Crystal, Theory, Remark, Activation barrier from the adsorbed reactant [eV]
Ti(NH)Br(ads) → TiNBr(ads) + H(ads) on TiN(100) with mixed N/Ti termination, RPBE//rev-vdW-DF2, "the barrier may be too low, as DFT didn't follow the whole path", 0.97
CH₂OH(ads) → HCHO(ads) + H(ads) on CoSi(100) with mixed Co/Si termination, r2SCAN+rVV10//rev-vdW-DF2, the same calculation in rev-vdW-DF2 missed its lab check; the slab's lower magnetic state isn't used, 0.73